[DFT-r2SCAN] monoclinic Sn6AuAg3 [P21/c]: per-atom electron population of the occupied Ag(4d) states = 9.8, normalized first moment of the occupied Ag 4d projected density of states about E_F = -5.27 eV, per-atom electron population of the occupied Au(5d) states = 9.6, normalized first moment of the occupied Au 5d projected density of states about E_F = -5.20 eV, per-atom electron population of the occupied Sn(5s) states = 1.7, normalized first moment of the occupied Sn 5s projected density of states about E_F = -6.95 eV